Pt-Cd-Zn compound PtCd2Zn (space group P4/mmm), uniaxial strain ε = -2% along [001] / LDA / average volume per atom 16.7 Å³/atom
CaPb2AsBi (space group P3m1) / PBEsol / density of states within about 0.2 eV of the Fermi energy 0.355 states/eV per atom
La2CrVO6 (space group P4/mmm) / vdW-DF-cx (remark: doubtful: it includes the strain energy of another functional's geometry) / heat of formation -3.09 eV atom⁻¹
ordered CdS0.5Se0.5 (space group Cm) / revPBE (remark: doubtful: it includes the strain energy of another functional's geometry) / energy per atom referenced to the Cm-ordered phase with 44% unlike pairs 1.153 meV per atom
ordered GeS0.4Te0.6 (space group I4/mmm) / PET-MAD-S 1.6 (machine-learned potential) / heat of formation -0.02 eV atom⁻¹
WCrN (space group P4/nmm), +2% uniaxial strain along [110] / PBE / average strain perpendicular to the loading direction -0.454 %
monoclinic Cd3TeO6, ε_biax = -3% in the (010) plane / PBEsol / m_h* (harmonic average over directions) 1.421 m_e / energy difference ΔE with respect to the unstrained lattice 14.93 meV per atom / average in-plane stress (σ_xx + σ_yy)/2 (tensile > 0) -6.301 GPa
ordered Mg0.2Cd0.8S (space group R3m) / PBE / heat of formation -0.79 eV atom⁻¹
AlSb (aluminum antimonide) (space group F-43m), ε_biax = -1.5% in the (001) plane / B3PW91 / calculated band gap E_g 2.02 eV [experiment: unstrained AlSb (sphalerite, F-43m): band gap = 1.6 eV (298 K)]
IrPtSi2 (space group Pmn21), -1.5% uniaxial strain along [010] / PBEsol / density of states within about 0.2 eV of the Fermi energy 0.128 states/eV per atom / energy difference ΔE with respect to the unstrained lattice 4.042 meV per atom / stress along the uniaxial loading direction (positive for tension) -6.040 GPa
Ru-Ir compound Ru4Ir (space group Cm), [010] axis strained by +3%, remaining dimensions unchanged / PBEsol / density of states within about 0.2 eV of the Fermi energy 0.808 states/eV per atom / energy difference ΔE with respect to the unstrained lattice 21.85 meV per atom / stress along the uniaxial loading direction (positive for tension) 16.85 GPa
Hf3Zr3N4O6 (space group Cm), sheared by +0.75% between the [001] and [100] axes / PBE / electron effective mass 1.05 m_e